Simulation summary

[r2SCAN + spin-orbit coupling] Li2BaMg2Ge2 (#166) (remark: The undoped crystal's own electrons and holes change the coefficient by 10 μV/K or more up to 10²⁰ per cm³ at 300 K, up to 10²⁰ at 600 K and up to 10²⁰ at 900 K, and the second set's often at heavier doping and lower temperature too. Those values, of which some even have their sign reversed, hang on the overlap, and on giving electrons and holes the same relaxation time. r2SCAN can close a real gap. HSE06 gives these bands no gap): 300 K conductivity-to-relaxation-time ratio (undoped) = 9.5 ×10¹⁸ per Ω m s, 600 K conductivity-to-relaxation-time ratio (undoped) = 14 ×10¹⁸ per Ω m s, 900 K conductivity-to-relaxation-time ratio (undoped) = 19 ×10¹⁸ per Ω m s
[r2SCAN + spin-orbit coupling] Ag2GeO3 (#36) (remark: The undoped crystal's own electrons and holes change the coefficient by 10 μV/K or more up to 10¹⁸ per cm³ at 300 K, up to 10²⁰ at 600 K and up to 10²⁰ at 900 K, and the second set's often at heavier doping and lower temperature too. Those values, of which some even have their sign reversed, hang on the gap, and on giving electrons and holes the same relaxation time. r2SCAN usually makes a gap too narrow. HSE06 gives these bands a gap of 1.18 eV): 300 K conductivity-to-relaxation-time ratio (undoped) = 0.025 ×10¹⁸ per Ω m s, 600 K conductivity-to-relaxation-time ratio (undoped) = 0.66 ×10¹⁸ per Ω m s, 900 K conductivity-to-relaxation-time ratio (undoped) = 2.4 ×10¹⁸ per Ω m s
[HSE06 + spin-orbit coupling] HgP2 (#160): relaxation-time-normalized electrical conductivity of the undoped crystal parallel to the a axis at 600 K = 0.082 ×10¹⁸ per Ω m s, relaxation-time-normalized electrical conductivity of the undoped crystal parallel to the a axis at 900 K = 1.2 ×10¹⁸ per Ω m s, relaxation-time-normalized electrical conductivity of the undoped crystal parallel to the c axis at 600 K = 0.020 ×10¹⁸ per Ω m s, relaxation-time-normalized electrical conductivity of the undoped crystal parallel to the c axis at 900 K = 0.30 ×10¹⁸ per Ω m s
[HSE06 + spin-orbit coupling] BaBi2O5 (#63): 300 K conductivity-to-relaxation-time ratio (undoped) = 4.2 ×10¹⁸ per Ω m s, 600 K conductivity-to-relaxation-time ratio (undoped) = 8.9 ×10¹⁸ per Ω m s, 900 K conductivity-to-relaxation-time ratio (undoped) = 15 ×10¹⁸ per Ω m s
[r2SCAN + spin-orbit coupling] ZrPtSi (#62) (remark: The undoped crystal's own electrons and holes change the coefficient by 10 μV/K or more up to 10²¹ per cm³ at 300 K, up to 10²¹ at 600 K and up to 10²¹ at 900 K, and the second set's often at heavier doping and lower temperature too. Those values, of which some even have their sign reversed, hang on the overlap, and on giving electrons and holes the same relaxation time. HSE06 gives these bands no gap): 300 K conductivity-to-relaxation-time ratio (undoped) = 20 ×10¹⁸ per Ω m s, 600 K conductivity-to-relaxation-time ratio (undoped) = 26 ×10¹⁸ per Ω m s, 900 K conductivity-to-relaxation-time ratio (undoped) = 33 ×10¹⁸ per Ω m s
[r2SCAN + spin-orbit coupling] Cu4SiP8 (#88) (remark: The undoped crystal's own electrons and holes change the coefficient by 10 μV/K or more up to 10¹⁸ per cm³ at 900 K, and the second set's often at heavier doping and lower temperature too. Those values hang on the gap, and on giving electrons and holes the same relaxation time. r2SCAN usually makes a gap too narrow. HSE06 gives these bands a gap of 1.91 eV): 900 K conductivity-to-relaxation-time ratio (undoped) = 0.0035 ×10¹⁸ per Ω m s
[HSE06 + spin-orbit coupling] LiBiPd2O4 (#129): 900 K conductivity-to-relaxation-time ratio (undoped) = 0.00020 ×10¹⁸ per Ω m s
[r2SCAN + spin-orbit coupling] NbO2I (#62) (remark: The undoped crystal's own electrons and holes change the coefficient by 10 μV/K or more up to 10¹⁸ per cm³ at 900 K, and the second set's often at heavier doping and lower temperature too. Those values hang on the gap, and on giving electrons and holes the same relaxation time. r2SCAN usually makes a gap too narrow. HSE06 gives these bands a gap of 1.67 eV): intrinsic σ/τ along b at 600 K = 0.00010 ×10¹⁸ per Ω m s, intrinsic σ/τ along b at 900 K = 0.0062 ×10¹⁸ per Ω m s